First-principles data

Task: estimate the rev-vdW-DF2 with HSE06 band edges result for a S_P center in ordered Ga0.75Al0.25P (space group P-43m) (ordered alloy, chemical potentials referenced to the elemental phases) (remark: not checked against measurements).
Answer: midgap formation energy -0.22 eV and preferred defect charge q with the electron chemical potential at mid-gap 1 e